DFT-HSE06 predicts that a vacant F site (Va_F) in C20H10BF2N3S4 in P-1, triclinic (site multiplicity 2, Wyckoff letter i, coordinates 0.4, 0.78, 0.13) has a transition level above valence band (+1/0) of 0.57 eV and a transition level below conduction band (+1/0) of 1.82 eV.
r2SCAN+rVV10 with HSE06 band edges predicts that a vacant Hg site (Va_Hg) in As4Ga4HgSe in R3m, rhombohedral (growth conditions giving the lowest defect formation energy) has a formation energy with Fermi level at valence band top (charge 0) of 1.74 eV, a formation energy with Fermi level at valence band top (charge -1) of 1.76 eV and a formation energy with Fermi level at valence band top (charge -2) of 1.86 eV.
r2SCAN with HSE06 band edges predicts that a Li dopant on a Zn site (Li_Zn) in As2MgO8Zn2 in P21/c, monoclinic (growth conditions giving the lowest defect formation energy) (remark: further charges may be stable) has a formation energy with Fermi level in mid gap of 0.86 eV.
r2SCAN+rVV10 predicts that CoNi2Se6 in C2/m, monoclinic has a calculated layer band gap of 0.00 eV.
DFT-r2SCAN gives Se on a lattice site next to Ge on a lattice site (Se_Si–Ge_Si) in Si a lowest energy found relative to the nearest pair (charge +2, 3.85 Å apart) of 0.07 eV, a lowest energy found relative to the nearest pair (charge +2, 4.52 Å apart) of 0.07 eV and a lowest energy found relative to the nearest pair (charge +2, 5.45 Å apart) of 0.07 eV.
DFT-HSE06 gives a random alloy of AgInSe0.75S1.25 in I-42d a calculated band gap with spin-orbit coupling of 1.25 eV and a calculated gap bowing of 0.02 eV.
DFT-r2SCAN predicts that the (100) face of HO6SrTeV in P21/c, monoclinic (O termination above VO) has a filled surface states above valence top of 0.40 eV and a tensile surface stress averaged over directions of 0.3 N/m.
DFT-HSE06 predicts that the (010) face of Cr2O4Si in Fddd, orthorhombic (CrO2 termination above Si, from the bulk band edges) has an electron affinity of 2.8 eV.
DFT-r2SCAN gives the (110) face of ullmannite-type BiIrSe (Bi termination above BiIrSe) a work function of 4.4 eV.
r2SCAN with HSE06 band edges predicts that an O dopant on a P site (O_P) in P4RuSi4 in P1, triclinic (1a site at (0.77, 0.64, 0.56)) (remark: further charges may be stable) has a zero phonon line (hole capture at charge -1) of 1.48 eV, a relaxation energy (hole capture at charge -1) of 0.87 eV, a mean phonon energy (hole capture at charge -1) of 14 meV, a lower bound on the Huang Rhys factor (hole capture at charge -1) of 62.5, a classical barrier to nonradiative capture (hole capture at charge -1) of 0.11 eV and an emission peak if radiative (hole capture at charge -1) of 0.61 eV.
RPA+ on r2SCAN's orbitals predicts that interstitial O (O_i) diffusion in N4Si3 (β-phase, neutral charge state) (remark: this method missed its lab check) has a migration barrier (along [0 0 1]) of 1.22 eV.
r2SCAN with HSE06 band edges predicts that a vacant In site (Va_In) in InLaO4Sr in Pca21, orthorhombic (remark: further charges may be stable) has a zero phonon line (electron capture at charge -2) of 2.80 eV, a relaxation energy (electron capture at charge -2) of 1.17 eV, a mean phonon energy (electron capture at charge -2) of 49 meV, a lower bound on the Huang Rhys factor (electron capture at charge -2) of 23.9, a classical barrier to nonradiative capture (electron capture at charge -2) of 0.57 eV and an emission peak if radiative (electron capture at charge -2) of 1.63 eV.